Computed values

HSE06 run on CdZnSi2P4 (I-4) finished: theoretical energy band gap = 2.12 eV